DFT results

Task: estimate the DFT (r2SCAN) result for Sr2CaPbSe4 (space group P2/m).
Answer: a-axis length 7.547 Å, b 4.365 Å and unit-cell edge length c 7.585 Å

Q: What does DFT (PBEsol) give for SrLa2Ag (space group P4mm)?
A: The lowest ω_opt(Γ) (< 0 if imaginary) is 50.71 cm^-1.

Q: What does DFT (PBEsol) give for the (110) surface of TiRu3RhAl3 (space group P4mm) (6.4 Å film)?
A: The work function φ is 4.76 eV.

Task: estimate the HISS result for the (100) surface of InGa4P2As3 (space group I-4m2) (6.0 Å film).
Answer: calculated direct gap E_g,dir 1.576 eV

Task: estimate the hybrid DFT (HSE06) result for neutral N_C (site 1 of 2) in orthorhombic Ti7HfC2N2 (space group Pmm2, orthorhombic) (36-atom host supercell, chemical potentials taken from the elemental phases) (remark: doubtful: it includes the strain energy of another functional's geometry).
Answer: formation energy -1.86 eV

Q: What does hybrid DFT (HSE06) give for the trigonal AlIn3N3P (11-20) surface (space group P3m1, trigonal) (7.1 Å thin film)?
A: The calculated energy band gap is 1.25 eV.

Task: estimate the DFT (r2SCAN) result for Pt_Ni (site 1 of 2) in hexagonal Ni6PdFe (space group P-6m2, hexagonal) (1 out of 18).
Answer: a-axis length 5.073 Å, unit-cell edge length c 4.150 Å, mean dopant-site bond length (CN = 12) 2.585 Å and ΔV/V (per-atom volumes) 2.195 %

Task: estimate the DFT (PBEsol) result for rhombohedral Co2Rh3Ru3 (space group R-3m, rhombohedral) (remark: without LO-TO splitting).
Answer: highest phonon wavenumber at q = 0 (without LO–TO splitting) 265 cm^-1

Q: What does hybrid DFT (HSE06) give for tetragonal TiZr2HfN4 (space group P4mm, tetragonal) (remark: doubtful: it includes the strain energy of another functional's geometry)?
A: The E_form is -1.78 eV atom⁻¹.

Task: estimate the vdW-DF2 result for MnAg7AuCu2 (space group Cm).
Answer: mean density of states in a window of roughly ±0.4 eV centred on E_F 0.329 states/eV per atom, DOS spin polarization near E_F -18.13 % and max. atomic spin moment m_s 3.766 μ_B

Q: What does hybrid DFT (HSE06) give for tetragonal GeS2 (space group I-42d, tetragonal)?
A: The calculated widest gap in the density of states around E_F is 3.722 eV and the calculated occupied-unoccupied gap is 3.722 eV.
As measured, GeS2 (amorphous, glass) has an optical gap of 3.2 eV (approximate).

Task: estimate the r2SCAN+SOC result for the (001) surface of Ba3Au2Ge4 (space group C2/m) (9.0 Å film) (remark: doubtful: it includes the strain energy of another functional's geometry).
Answer: surface formation energy 0.74 J m-2